According to r²SCAN on HSE06 geometries, a C interstitial defect (C_i) in c-silicon (charge +1, spin 1/2, about C2v symmetry, nucleus: Si with 4 Si at 2.29 to 2.36 Å, 3.39 Å from the atom with the most spin, mean of 2 alike) (remark: the isotropic part lacks core polarization) has an A_iso(²⁹Si) of -38.4 MHz and an axial component b of the ²⁹Si hyperfine tensor (A∥ = a + 2b) of -5.63 MHz.

At the LAK on r²SCAN geometries level, an O atom (bonded to 1 Ga and 2 Zn; 3.84 Å from the defect) at an O vacancy (charge +2; the missing O was bonded to 4 Zn; nearest metals Zn at 2.3 Å, Zn at 2.7 Å, Zn at 2.8 Å, Zn at 3.4 Å and Zn at 3.7 Å) in a-GaZnO (Ga:Zn = 1:5) (remark: such values missed their lab check; a learned potential made the glass) shows a ¹⁷O quadrupole coupling C_Q (eQV_zz/h) of 5.17 MHz.

According to ωB97M-V//r²SCAN+rVV10, the reaction O-HfCl2(OH)* + H2O → O-HfCl(OH)2* + HCl (co-reactant's ligand exchange; following O-H* + HfCl4 → O-HfCl3* + HCl and then O-HfCl3* + H2O → O-HfCl2(OH)* + HCl; the grafted Hf is bonded to one O and one OH of the surface) on hydroxylated α-cristobalite SiO2(101) with 4.9 single silanols per nm² (1.63 nm² cell) (remark: r2SCAN+rVV10 missed its lab check on barriers) has an activation barrier relative to the adsorbed state of 1.00 eV, a TS energy vs. separated reactants of 0.19 eV, a reverse activation energy from the adsorbed products of 0.16 eV and an energetic span of the reaction path, desorption included (largest rise from any state to a later one) of 1.10 eV.

According to LC-ωPBE-D3(BJ)/SMD//B3LYP-D4, the aqueous cleavage of the Si-O bond of Si(OH)3-OAs(OH)2 (a cluster model of arsenic-doped oxide) by HF with H3O⁺ (3 further explicit waters, etchant at 1 mol/L, its parts already together, associative path) (remark: this method missed its lab check; in ωB97M-V/SMD it lies below a neighboring minimum, so is no barrier from that side) has a G(TS3, H transfer) − G(isolated reactants) at 25 °C of 32.9 kJ mol⁻¹.

At the PBE0-D3(BJ)//ωB97X-D3(BJ) level, the gas-phase dissociative electron attachment e⁻ + Ta(OEt)2 → Ta(OEt)⁻ + OEt (remark: not checked against measurements; a ground state's spin is unsure; a structure keeps a stray imaginary mode) shows an Eth (thermochemical, 0 K) of 4.81 eV.

According to PBE0-D3(BJ)//ωB97X-D3(BJ), Ru(CO)4 + HCl → RuHCl(CO)4 (gas phase, oxidative addition) (remark: the same calculation in ωB97M-V missed its lab check on activation energies; part of the path wasn't followed, so the barrier may be higher) has a 298 K enthalpy of the transition structure on the singlet PES relative to infinitely separated reactants of -16.9 kJ mol⁻¹.

At the rev-vdW-DF2 level, HBr on the Si-terminated C49-TiSi2(021) surface (a < c < b) (remark: some starts fell apart, so it may be short-lived) shows a Br–H bond distance in the adsorbate of 1.48 Å.

At the r2SCAN meta-GGA level, a Ga atom (bonded to 4 O; 3.81 Å from the defect) at an O vacancy holding one H (charge -1; as H on metal; the missing O was bonded to 2 Ga and 2 Zn; nearest metals Ga at 1.8 Å, Zn at 2.5 Å, Ga at 2.9 Å, In at 3.3 Å and Zn at 3.5 Å) in InGaZnO4 in a low-density amorphous state at 5.24 g/cm³ (remark: not checked against measurements; a learned potential made the glass; it may ionize in a larger cell; metals trap two of the electrons, and in HSE06 such forms are almost never as stable as charge +1; includes a lasting rearrangement of the glass; without the cell's charged background, about 0.2 eV higher per unit of positive charge; with the core hole its sign may differ) shows an initial-state Ga 1s core-level shift (CLS) from the mean Ga binding energy in the defect-free film of 0.11 eV and an initial-state ΔBE(Ga 1s) vs. the same atom without the defect of 0.04 eV.

At the r2SCAN meta-GGA level, a S-on-O substitution (S_O) in bixbyite indium(III) oxide (neutral) shows a S–In distance (4th nearest In atom) of 2.50 Å and a spring constant along the line from sulfur to the 4th closest indium atom of 5.9 eV/Å².

At the RPBE//rev-vdW-DF2 level, the reaction CH4* → CH3* + H* on Mo(321) shows a transition-state energy relative to the gas-phase reactant of 0.78 eV.

According to transition-state theory on ωB97M-V//PBE0-D3(BJ), the gas-phase reaction Ti(C5Me5)(OMe)3 + H2O → Ti(OH)(OMe)3 + C5Me5H (remark: not checked against measurements; the barrier from the reactants' complex may be much higher) has a log10 of the reaction frequency per molecule (s⁻¹) in 100 Pa of co-reactant at 200 °C of -10.9, a log10 of the reaction frequency per molecule (s⁻¹) in 100 Pa of co-reactant at 300 °C of -8.6 and a log10 of the reaction frequency per molecule (s⁻¹) in 100 Pa of co-reactant at 400 °C of -7.0.

At the r2SCAN meta-GGA level, wurtzite AlN doped with 33.3% In on the cation sites ((0001) film at -2% biaxial strain, one quasi-random Al32In16N48 cell, single domain) (remark: not checked against measurements) shows a C11 of 354 GPa, a C12 of 152 GPa, a C13 of 108 GPa, a C33 of 376 GPa and a C44 of 84 GPa.

At the HSE06 hybrid DFT level, migration of the Ge_Si–V_Si pair in 4H-silicon carbide (P63mc) (path: the lowest for long-range travel, charge 0) (remark: the pair may not be bound; not checked against measurements) shows a migration barrier of 5.31 eV.

At the harmonic transition-state theory on optB88-vdW//rev-vdW-DF2 level, the reaction Ti(CH3)CpCl2* → TiCpCl2* + CH3* on Al-terminated γ-TiAl(110) (remark: the same calculation in rev-vdW-DF2 missed its lab check on barriers; the barrier may be far too high, as the path may not begin at the reactant's lowest pose; DFT didn't follow the whole path) shows a log10 kf(200 °C) in s⁻¹ of 6.4, a log10 kf(300 °C) in s⁻¹ of 7.5, a log10 kf(400 °C) in s⁻¹ of 8.3 and a log₁₀(k_−1/s⁻¹), reverse step, per site with θ = 1 for each reacting adsorbate, T = 300 °C of 1.7.

At the r²SCAN-D4/SMD//B3LYP-D4 with no outer waters level, the aqueous conversion of [MoF3(OH)2(H2O)]⁻ (distorted octahedral, triplet) to [MoOF3(H2O)2]⁻ (octahedral, singlet) (balanced by liquid water) (remark: not checked against measurements) shows a standard Gibbs free energy change at 25 °C of 77.1 kJ mol⁻¹.

According to PBEsol ΔSCF on r²SCAN+rVV10 geometries, an O atom (in C4H13N2OTi; bonded to H and Ti; accepting an H bond from O) of the adsorbed product of the step O-Ti(NMe2)3* + H2O → O-Ti(NMe2)2(OH)* + HNMe2 (earlier: Ti(NMe2)4 binds at O-H and loses NMe2 as HNMe2) on hydroxyl-covered anatase TiO2(001) with a terminal OH density of 4.7 × 10¹⁴ cm⁻² (coverage 0.78 per nm²) (remark: its lab check passed, but had no case like this; the real surface's full reconstruction is left out; the product may have lower forms) has a binding energy Eb of the oxygen 1s level with respect to the vacuum level of the surface without adsorbates (calibrated to one measured line) of 536.92 eV and an EB(O 1s) − EB(substrate O 1s) of 1.24 eV.

At the r²SCAN-D4//PBE0-D3(BJ) level, the gas-phase reaction Ti(NiPr2)(OMe)3 → TiH(OMe)3 + iPrN=CMe2 (remark: not checked against measurements; the saddle lies below the separated products) shows a ΔH‡ (298 K), one step of 167.6 kJ mol⁻¹.

At the B2GP-PLYP-D3(BJ)//ωB97X-D3(BJ) level, the gas-phase dissociative ionization e⁻ + SiH2(NHtBu) → SiH(NHtBu) + H⁺ + 2 e⁻ (remark: not checked against measurements) shows an Eth (thermochemical, 0 K) of 15.70 eV.

According to rev-vdW-DF2, adsorbed SiOC(CH3)(CHC(CH3)(O)) on Ir(211) (remark: this method missed its lab check) has an E_f (vs. CH4(g), H2O(g), SiH4(g), H2(g)) of 0.51 eV.

According to r²SCAN-D4//ωB97X-D3(BJ), the gas-phase dissociative ionization e⁻ + Cu(hfac)(vtms) → Cu(vtms) + hfac⁺ (rearranged) + 2 e⁻ (hfac: hexafluoroacetylacetonato, vtms: vinyltrimethylsilane) (remark: not checked against measurements) has an Eth (thermochemical, 0 K) of 15.44 eV.

At the RPBE//rev-vdW-DF2 level, *MoO(NH)Cl2 + *H → *MoO(NH)Cl + *HCl over Mo/N-terminated β-phase Mo2N(001) (remark: this method puts whole depositions too far uphill) shows a reaction energy for separately adsorbed reactants and products of 2.07 eV.

At the LDA on r²SCAN geometries level, 1/2[1-10](110) slip in PbTe (lead telluride) (Fm-3m) (remark: not checked against measurements; the crystal is soft or unstable, so it depends on the cell's height) shows an unstable stacking fault energy γ_usf with relaxation only normal to the slip plane of 440 mJ/m².

According to r²SCAN with a full core hole, an O atom (neighbours Ga at 1.87 Å (which has 4 O), Zn at 1.96 Å (4 O), In at 2.17 Å (6 O), Zn at 2.24 Å (5 O)) in amorphous mixed oxide of indium, gallium and zinc in the atomic proportions 1:3:6 (defect-free, quenched sample 3, 1 eV broadening, energy scale calibrated to ZnO's measured peak) (remark: not checked against measurements; a learned potential made the glass) has an oxygen K-edge photoabsorption cross section at peak 1 of 2 of 1.15 Mb and an O K-edge XANES peak height (absolute cross section, 2nd of 2 peaks) of 0.86 Mb.

At the PBE0-D3(BJ)//ωB97X-D3(BJ) level, the gas-phase dissociative ionization e⁻ + Ru(chd)(CO)2 → Ru(chd)(CO) + CO⁺ + 2 e⁻ (chd: 1,3-cyclohexadiene) (remark: not checked against measurements) shows an Eth (thermochemical, 0 K) of 15.97 eV.

According to rev-vdW-DF2, atomic B adsorbed on Pt(111) has a nearest-neighbour B_ads–Pt_surf distance of 1.98 Å.

At the ωB97M-V without VV10//ωB97X-D3(BJ) level, gaseous BF2(OH2) (name: aquadifluoroboron) (remark: not checked against measurements) shows an orientationally averaged static electronic polarizability of 4.96 Å^3.

According to rev-vdW-DF2, Ru(cod)(CO) adsorbed on Ru(0001) (cod: 1,5-cyclooctadiene) has a Bader net charge Q_ads of -0.25 e, a work function change upon adsorption at one adsorbate per 1.59 nm² of -0.76 eV and a highest harmonic vibrational frequency of the adsorbate of 3042 1/cm.

At the ωB97M-V//ωB97X-D3(BJ) level, the reactant complex of the gas-phase reaction MoO2Cl2 + C6H5OH → MoO(OC6H5)(OH)Cl2 (singlet; second reactant: a molecular model of a phenolic hydroxyl; surface modeled: an oxidised carbon mask, or a resist) (remark: not checked against measurements) shows a relative enthalpy ΔH at 298 K (isolated reactants taken as zero) of -32.0 kJ mol⁻¹.

According to r²SCAN+rVV10, the reaction Si-C + H2 → Si-H + H-C of one molecule with one Si-C bond in hydrogenated amorphous silicon carbide (SiC:H) with 42% H (modelled as Si40C44H60) (at one 1.94 Å bond picked for a low transition state, with the attacked Si bonded to 3 C and 1 Si, and the leaving C to 1 H and 3 Si at angles of 105°, 111° and 112° to the bond) (remark: the glass is a bond-switching model; other bonds change too) has a zero-point energy correction to the transition-state energy relative to the free gas and the empty glass of 0.12 eV.

At the HSE06 on r²SCAN+rVV10 geometries level, wurtzite ZnO with Li on 8.33% of the cation sites and In on 8.33% of the cation sites (stress-free, one quasi-random Zn40Li4In4O48 cell) (remark: this method missed its lab check) shows a calculated band gap (counting any defect levels) of 2.1 eV.

According to RPBE//rev-vdW-DF2, AlBrI3_ads → AlI3_ads + Br_ads on aluminum-terminated Al3Ti(110) (remark: this method puts whole depositions too far uphill) has a reaction energy for separately adsorbed reactants and products of -0.74 eV.

According to r²SCAN-D4//ωB97X-D3(BJ), the Li–F bond in gas-phase LiF (remark: not checked against measurements) has a bond dissociation energy at 0 K of 5.74 eV.